With transition-state theory on rev-vdW-DF2//r2SCAN+rVV10, we obtain for dicarbonyl(cyclopentadienyl)(ethyl)ruthenium adsorbed on a full inhibitor layer of aniline (bound by aniline → C6H6N* + ½ H2; 5.4 per nm²), less one molecule per cell, on clean Cu(111) (1.48 nm² periodic slab, gas held at 10 Pa) (remark: not checked against measurements; with estimated vibrations) a log10 of the equilibrium fractional coverage by the intact molecule at 250 °C, ignoring reactions of -9.9.
Calculations on dimethylbis(methylcyclopentadienyl)hafnium adsorbed on a full inhibitor layer of aniline (bound by aniline → C6H6N* + ½ H2; 2.7 per nm²), less one molecule per cell, on clean W(110) (1.48 nm² periodic slab, gas held at 10 Pa) with transition-state theory on r2SCAN+rVV10 (remark: not checked against measurements; with estimated vibrations) yield a log10 of the equilibrium fractional coverage by the intact molecule at 250 °C, ignoring reactions of -3.9.
With transition-state theory on rev-vdW-DF2//r2SCAN+rVV10, we obtain for tetrakis(ethylmethylamido)hafnium adsorbed on F-terminated TiN(111) (a full F monolayer on the sites of the next N layer) (0.93 nm² periodic slab, gas held at 10 Pa) (remark: not checked against measurements; crowded by its periodic images) a log10 of the equilibrium fractional coverage by the intact molecule at 250 °C, ignoring reactions of -8.3.
With transition-state theory on rev-vdW-DF2//r2SCAN+rVV10, we obtain for (cyclopentadienyl)tris(dimethylamido)hafnium adsorbed on NiSi(010) (bare, space group Pnma, shortest axis b) (1.13 nm² periodic slab, gas held at 10 Pa) (remark: not checked against measurements; the slab has a lower form) a log10 of the equilibrium fractional coverage by the intact molecule at 250 °C, ignoring reactions of -1.4.
With transition-state theory on HSE06-D3(BJ)//r2SCAN+rVV10, we obtain for H2 adsorbed on amorphous SiO2 surface with 4.1 OH per nm², after Ru(cymene)(chd) adsorption via H transfer from O-H* to chd, giving O-Ru(cymene)(chd·H)* (1.45 nm² periodic slab, gas held at 10 Pa) (remark: not checked against measurements; one patch of a glass that a learned potential made; the precursor's own reaction is doubtful; the slab has a lower form) a log10 of the equilibrium fractional coverage by the intact molecule at 250 °C, ignoring reactions of -6.2.
With transition-state theory on rev-vdW-DF2//r2SCAN+rVV10, we obtain for GeCl4 adsorbed on Si(110), with one H on each top Si atom (1.25 nm² cell, gas at 10 Pa) (remark: not checked against measurements) a log10 of the equilibrium fractional coverage by the intact molecule at 250 °C, ignoring reactions of -9.6.
Calculations on tetrakis(dimethylamido)hafnium adsorbed on a full inhibitor layer of pentanenitrile (bound by BuCN → C5H8N* + ½ H2; 2.5 per nm²), less one molecule per cell, on clean Ru(0001) (1.57 nm² periodic slab, gas held at 10 Pa) with transition-state theory on r2SCAN+rVV10 (remark: not checked against measurements; with estimated vibrations) yield a log10 of the equilibrium fractional coverage by the intact molecule at 250 °C, ignoring reactions of 0.0.
Calculations on MoCl5 adsorbed on a full inhibitor layer of (dimethylamino)trimethylsilane (bound by SiMe3(NMe2) → SiC3H9* + C2H6N*; 1.1 per nm²) on Mo(110) + (2×1)-O(3-fold hollow) at θ = 1/2 (1.82 nm² periodic slab, gas held at 10 Pa) with transition-state theory on rev-vdW-DF2//r2SCAN+rVV10 (remark: not checked against measurements; with estimated vibrations) yield a log10 of the equilibrium fractional coverage by the intact molecule at 400 °C, ignoring reactions of 0.0.
Calculations on SiH3Cl adsorbed on Si0.5Ge0.5(100)(2×1) at 1 ML H coverage (one H on each dimer atom) (1.22 nm² periodic slab, gas held at 10 Pa) with transition-state theory on optB88-vdW//r2SCAN+rVV10 (remark: not checked against measurements; one random arrangement of the alloy) yield a log10 of the equilibrium fractional coverage by the intact molecule at 250 °C, ignoring reactions of -8.5.
With transition-state theory on optB88-vdW//r2SCAN+rVV10, we obtain for tetrakis(ethylmethylamido)hafnium adsorbed on chlorinated monoclinic HfO2(-111) surface with 2.3 terminal and 6.9 bridging Cl atoms per nm² (1.31 nm² periodic slab, gas held at 10 Pa) (remark: not checked against measurements; includes the strain of a crowded layer) a log10 of the equilibrium fractional coverage by the intact molecule at 250 °C, ignoring reactions of -6.0.
Calculations on (1,3-cyclohexadiene)(p-cymene)ruthenium adsorbed on clean Pt(111) (1.07 nm² periodic slab, gas held at 10 Pa) with transition-state theory on r2SCAN+rVV10 (remark: crowded by its periodic images; its electronic state is in doubt; the adsorbed molecule has a nearly broken bond) yield a log10 of the equilibrium fractional coverage by the intact molecule at 250 °C, ignoring reactions of 0.0.
With transition-state theory on HSE06-D3(BJ)//r2SCAN+rVV10, we obtain for MoO2Cl2 adsorbed on a full inhibitor layer of (dimethylamino)trimethylsilane (bound by SiMe3(NMe2) + H* → SiC3H9* + C2H7N; 2.3 per nm²), less one molecule per cell, on hydroxylated rutile SnO2(110) (4.7 terminal and 4.7 bridging OH per nm²) (1.29 nm² periodic slab, gas held at 10 Pa) (remark: not checked against measurements; sensitive to the slab's thickness; with estimated vibrations) a log10 of the equilibrium fractional coverage by the intact molecule at 400 °C, ignoring reactions of -5.0.
With transition-state theory on r2SCAN+rVV10, we obtain for MoO2Cl2 adsorbed on a full inhibitor layer of (dimethylamino)trimethylsilane (bound by SiMe3(NMe2) → SiC5H14N* + ½ H2; 1.9 per nm²), less one molecule per cell, on bare TaN(100), cubic phase, distorted (1.54 nm² periodic slab, gas held at 10 Pa) (remark: not checked against measurements; a better pose may have been missed; its electronic state is in doubt; the ideal slab's distortion is peculiar to this cell; with estimated vibrations) a log10 of the equilibrium fractional coverage by the intact molecule at 400 °C, ignoring reactions of 0.0.
Calculations on MoCl5 adsorbed on a full inhibitor layer of pyridine (bound by pyridine → C5H4N* + H*; 2.0 per nm²) on amorphous MoO3 with 4.1 OH/nm² (model of the native oxide on Mo) (1.46 nm² periodic slab, gas held at 10 Pa) with transition-state theory on rev-vdW-DF2//r2SCAN+rVV10 (remark: not checked against measurements; its electronic state is in doubt; one patch of a glass that a learned potential made; with estimated vibrations) yield a log10 of the equilibrium fractional coverage by the intact molecule at 400 °C, ignoring reactions of -0.2.
Calculations on bis(ethylcyclopentadienyl)ruthenium adsorbed on a full inhibitor layer of aniline (bound by aniline → aniline*; 1.3 per nm²) on bare Ir(111) (1.59 nm² cell, gas at 10 Pa) with transition-state theory on optB88-vdW//r2SCAN+rVV10 (remark: not checked against measurements; with estimated vibrations) yield a log10 of the equilibrium fractional coverage by the intact molecule at 250 °C, ignoring reactions of -1.9.
With transition-state theory on optB88-vdW//r2SCAN+rVV10, we obtain for H2 adsorbed on wurtzite CoO(0001) with 5.7 bridging OH per nm² (a model of cobalt's native oxide), carrying the product of Ru(tmm)(CO)3 → C7H5O3Ru* + H* (by C-H scission, and then H2O leaves to the gas, taking the surface's OH with it) (1.40 nm² cell, gas at 10 Pa) (remark: not checked against measurements; the precursor's own reaction is doubtful; this method nearly closes the oxide's gap) a log10 of the equilibrium fractional coverage by the intact molecule at 250 °C, ignoring reactions of -8.2.
With transition-state theory on ωB97M-V//r2SCAN+rVV10, we obtain for tetrakis(dimethylamido)zirconium adsorbed on a full inhibitor layer of acetylacetone (enol) (bound by Hacac + OH* → C5H7O2* + H2O; 3.0 per nm²) on hydroxylated m-ZrO2(-111) with 4.5 × 10¹⁴ bridging OH/cm² (1.33 nm² periodic slab, gas held at 10 Pa) (remark: not checked against measurements; with estimated vibrations) a log10 of the equilibrium fractional coverage by the intact molecule at 250 °C, ignoring reactions of -8.6.
Calculations on bis(acetylacetonato)dioxomolybdenum adsorbed on a full inhibitor layer of aniline (bound by aniline + OH* → C6H6N* + H2O; 4.5 per nm²) on amorphous Al2O3 with 7.2 OH per nm² (1.11 nm² cell, gas at 10 Pa) with transition-state theory on r2SCAN+rVV10 (remark: not checked against measurements; crowded by its periodic images; one patch of a glass that a learned potential made; the slab has a lower form; with estimated vibrations) yield a log10 of the equilibrium fractional coverage by the intact molecule at 250 °C, ignoring reactions of -7.6.
With transition-state theory on ωB97M-V//r2SCAN+rVV10, we obtain for tetrakis(dimethylamido)hafnium adsorbed on β-Si3N4(0001) with 6.0 Si-H and 6.0 NH per nm² (1.50 nm² cell, gas at 10 Pa) (remark: not checked against measurements) a log10 of the equilibrium fractional coverage by the intact molecule at 250 °C, ignoring reactions of -8.0.
With transition-state theory on rev-vdW-DF2//r2SCAN+rVV10, we obtain for (1-ethyl-1,4-cyclohexadiene)(ethylbenzene)ruthenium adsorbed on NH2/OH/NH-terminated amorphous Si2N2O (1.7, 3.4 and 3.4 groups/nm², respectively) (1.18 nm² periodic slab, gas held at 10 Pa) (remark: not checked against measurements; one patch of a glass that a learned potential made; the slab has a lower form) a log10 of the equilibrium fractional coverage by the intact molecule at 250 °C, ignoring reactions of -7.2.